Simulation summary

formula & symmetry & system & theory & remark & result \\
\hline
atomic C adsorbed on Al/Cu-terminated θ-CuAl2(101) & - & - & RPBE//rev-vdW-DF2 & the same calculation in rev-vdW-DF2 missed its lab check; the surface itself rearranges & E$_{f}$ (vs. CH$_{4}$(g), H$_{2}$(g)) 2.52 eV \\
surface reaction Mo(NH$_{3}$)I$_{2}$(ads) → Mo(NH$_{2}$)(HI)I(ads) on Mo/N-terminated β-Mo$_{2}$N(001) & - & - & RPBE//rev-vdW-DF2 & the barrier may be far too high, as the path may not begin at the reactant's lowest pose; only an estimate, as no saddle converged & activation energy (E$_{a}$) relative to the adsorbed reactant state 2.52 eV \\
solid ScF$_{3}$ & Pm-3m & etch reaction ScF3(s) + 3 H2O(g) → Sc(OH)3(g) + 3 HF(g) & rev-vdW-DF2//r2SCAN+rVV10 & only r2SCAN+rVV10 has a lab check's verdict & overall reaction energy per atom removed 5.12 eV \\
the aqueous cleavage of the Si-O bond of Si(OH)2F-OSiH3 (a cluster model of SiO2) by F⁻ & - & 4 further explicit waters, etchant at 1 mol/L, associative path & ωB97M-V/C-PCM//B3LYP-D4 & this method missed its lab check & ΔG‡(25 °C, largest rise from reactants or any earlier minimum) 58.2 kJ/mol; lg(k/s⁻¹) per bond from Eyring theory at 25 °C and c(etchant) = 1 mol/L 2.6 \\
cubic C & No. 227 & substitutional Zr dopant (Zr$_{C}$), lowest-energy configuration for each charge state & r2SCAN & - & lowest principal value of the force dipole tensor at defect charge q = 0 (positive when it dilates the crystal) 22.7 eV; P$_{2}$ (q = 0), elastic dipole tensor eigenvalue with P$_{1}$ ≤ P$_{2}$ ≤ P$_{3}$ (positive for expansion) 57.5 eV; maximum eigenvalue of the elastic dipole tensor P$_{ij}$ for q = 0 (positive = expansive) 57.5 eV \\
fluorine interstitial defect in a-Ga-Zn-O, Ga/Zn = 2/1 & - & mean over 4 sites with 2 Ga around the defect's anion, Fermi level at the conduction band minimum, against ½F2 & HSE06 & a learned potential made the glass; not checked against measurements & E$_{form}$, charge state -1 -3.38 eV \\
the reaction RuF5* → RuF4* + F* on Ru(0001) precovered with 11.8 H per nm² & - & 1.02 nm² cell & harmonic transition-state theory on RPBE//rev-vdW-DF2 & may be too fast, as any rise to the separated fragments isn't counted & log10 of the forward rate coefficient in s⁻¹ at 200 °C 10.6; log10 of the forward rate coefficient in s⁻¹ at 300 °C 11.1; log10 of the forward rate coefficient in s⁻¹ at 400 °C 11.5; log10 of the reactive sticking coefficient at 300 °C, neglecting site blocking by the layer 0.0 \\
α-Al$_{2}$O$_{3}$(0001) after hydroxylation, with 5.1 OH/nm² in terminal and 5.1 OH/nm² in bridging positions & - & surface Al atom (bonded to 4 O, and to O of the adsorbate; 1.5 Å below the adsorbate-free surface's top heavy atom) beside intact adsorbed acetylacetone (enol), areal coverage of 0.73 per square nanometer & r2SCAN+rVV10 & a bond of the surface opens & minimum Al–O bond length 1.76 Å; longest Al–O bond length 1.97 Å; distance from surface Al to the bonded O atom of the adsorbate 1.85 Å \\
intermediate in the aqueous cleavage of the Si-C bond of Si(OH)3-CH3 (a cluster model of a low-k organosilicate) by F⁻ & - & 4 further explicit waters, etchant at 1 mol/L, associative path; at this point: adduct & ωB97M-V/SMD//B3LYP-D4 & - & Si-C Wiberg bond order (bond to the leaving group) 0.76; partial charge on the central Si from IAO population analysis 1.81 e; IAO charge on the leaving C -0.93 e; WBI(Si–F, new bond) 0.38 \\
amorphous oxide of In and Ga in the atomic ratio 1:2 & - & O atom (bonded to 1 In and 3 Ga; 3.17 Å from the defect) at interstitial H (charge -1; as a hydroxyl; nearest metals Ga at 2.5 Å, In at 2.7 Å, Ga at 2.8 Å, Ga at 3.0 Å and In at 3.1 Å) & LAK on r2SCAN geometries & such values missed their lab check; a learned potential made the glass; metals trap two of the electrons, and in HSE06 such forms are almost never as stable as charge +1 & nuclear quadrupole coupling constant C_Q of ¹⁷O 2.56 MHz \\
zinc-blende InP & - & H–vacancy defect pair (H$_{i}$–Va$_{In}$), charge -1, spin 1/2, about Cs symmetry, nucleus: P with 4 In at 2.56 to 2.57 Å, 4.06 Å from the atom with the most spin, mean of 2 alike & DD-PBE0 on HSE06 geometries & - & spin density integrated over the atom's Voronoi cell 0.046 electrons \\
tetragonal TiAl & No. 123 & Cl at an interstitial site (Cl$_{i}$), ground-state configuration, 1 Al and 4 Ti around Cl, matrix Al forced out of lattice positions, Cl supplied by HCl with loss of H$_{2}$ & r2SCAN & not checked against measurements; run without spin, though r2SCAN would give the crystal moments & heat of solution without zero-point correction 3.05 eV; zero-point-corrected energy of solution ΔE$_{sol}$ 3.07 eV \\
gaseous SiF3(OEt) & - & name: ethoxytrifluorosilane & binary-encounter-Bethe (BEB) theory on G0W0 levels//ωB97X-D3(BJ) & this method missed its lab check & peak electron-impact TICS 12.3 Å² \\
amorphous oxide of Ga and Zn in the atomic ratio 1:5 & - & Ga atom (with a share of the trapped electrons; neighbours O at 1.91, 1.93 and 2.00 Å; nearest metal Zn at 2.60 Å; 1.48 Å from the defect) at an O vacancy (charge 0; the missing O was bonded to 1 Ga and 2 Zn; nearest metals Ga at 1.5 Å, Zn at 1.5 Å, Zn at 2.2 Å, Zn at 3.2 Å and Zn at 3.6 Å) & r2SCAN ΔSCF & not checked against measurements; a learned potential made the glass & Ga 2p core-level shift (CLS) from the mean Ga binding energy in the pristine film -0.43 eV \\
polar orthorhombic (Pca21) HfO2 with Ce on 12.5% of the cation sites & - & (111) film at -2% biaxial strain, one quasi-random Hf28Ce4O64 cell, uniform polarization reversal through the tetragonal structure & r2SCAN+rVV10 & the tetragonal structure is distorted & cell volume per cation at the saddle point 34.14 Å³; computed electronic band gap (at the transition state) 2.49 eV \\
gaseous Cu(Me-amd)2 & - & name: bis(N,N'-dimethylacetamidinato)copper & ωB97M-V//ωB97X-D3(BJ) & a ground state's spin is unsure & E(cation//cation) − E(cation//neutral) -0.16 eV \\
complex between the products HfH$_{3}$(CH$_{3}$O) and CH$_{3}$OH of the gas-phase HfH$_{2}$(CH$_{3}$O)$_{2}$ + H$_{2}$ protolysis & - & calculated as a singlet & ωB97M-V//ωB97X-D3(BJ) & not checked against measurements & relative enthalpy ΔH at 298 K (isolated reactants taken as zero) 108.5 kJ/mol \\
a-InGaZnO$_{4}$ model prepared by cooling at 3 K/ps & - & O atom (bonded to 2 Ga and 1 Zn; 3.83 Å from the defect) at an O vacancy holding two H (charge 0; as two H on metals; the missing O was bonded to 2 In and 2 Zn; nearest metals In at 2.0 Å, Zn at 2.0 Å, Zn at 2.2 Å, In at 2.7 Å and Ga at 3.3 Å) & HSE06 on r2SCAN geometries & such values missed their lab check; a learned potential made the glass & nuclear quadrupole coupling constant C_Q of ¹⁷O 4.83 MHz \\
amorphous indium gallium zinc oxide with an atomic ratio of In:Ga:Zn = 5:1:6 & - & Zn atom (bonded to 5 O at 2.02 to 2.13 Å), defect-free quenched configuration #7 & HSE06 on r2SCAN geometries & such values missed their lab check; a learned potential made the glass & ⁶⁷Zn NMR quadrupolar coupling parameter C_Q 23.3 MHz \\
amorphous In-Ga-Zn oxide (In:Ga:Zn = 5:1:3) & - & metal atom (of those within 4 Å) whose 1s level changes most at an O vacancy (charge +2) & LAK ΔSCF on r2SCAN geometries & not checked against measurements; a learned potential made the glass; without the cell's charged background, about 0.2 eV higher per unit of positive charge; some sites aren't minima in HSE06; some sites include a lasting rearrangement of the glass & average In 3d chemical shift at 13 indium sites from the mean indium binding energy in the defect-free film 0.34 eV; ΔE$_{B}$(In 3d) relative to the In average in the defect-free film (minimum of 13 In sites) -0.08 eV; In 3d chemical shift with respect to the average In 3d binding energy in the defect-free film, highest of 13 sites where that atom is indium 1.07 eV \\
a free-standing (001) film of 6 cation layers cut from polar orthorhombic (Pca21) ZrO2 & - & polar axis c, 1×2 cell, with 2 × (OH⁻ added on the positive face and H⁺ added on the negative face), doped with 2 Ga for Zr and 1 O vacancy per 53 Å² cell, dopants in the middle layers & one-shot HSE06 on r2SCAN+rVV10 orbitals and geometries & not checked against measurements; the doped film is only metastable; includes a rearrangement of a face & dopant solution energy per Ga atom, β-Ga$_{2}$O$_{3}$ consumed and monoclinic ZrO$_{2}$ released 0.638 eV per Ga \\
the gas-phase ligand exchange Ni(EtCp)2 + Al(CH3)3 → Ni(EtCp)(CH3) + Al(EtCp)(CH3)2 & - & - & ωB97X-D3(BJ) & - & d(Ni-C) for the reacting bond of reactant 1 2.18 Å; Mayer bond order of the reacting Ni-C bond in the first reactant 1.85; Hirshfeld stockholder charge of the first reactant's nickel atom 0.22 e; r(Al-C) for the reacting bond of reactant 2 1.96 Å; Mayer bond index for the Al-C bond that reacts in the second reactant 1.05; Hirshfeld atomic charge q(Al) in the second reactant 0.59 e \\
single S atom on suspended monolayer h-BN with a tetravacancy formed by removing one N and its three nearest neighbours, its 6 edge atoms substituted by O & - & at the maximum of the minimum-energy path through the sheet & r2SCAN+rVV10 & a lower path may be missing & highest harmonic normal-mode frequency of the guest with all host atoms fixed 238 cm-1; frozen-sheet ν̃_harm of the 2nd highest guest mode 233 cm-1; harmonic vibrational frequency of the guest, 3rd highest, sheet atoms fixed, negative = imaginary -113 cm-1 \\
HfS$_{2}$ (P-3m1) with 1.04% of the S sites occupied by Cl (3.1×10²⁰ cm⁻³) & - & ordered uncharged dopants in a bulk layered crystal, r2SCAN+rVV10-optimized lattice of the undoped material, spin-orbit effects ignored & TASK on r2SCAN+rVV10 geometries & not checked against measurements & Fermi level position above the CBM (pristine host, same electron density, compensating jellium) 0.074 eV \\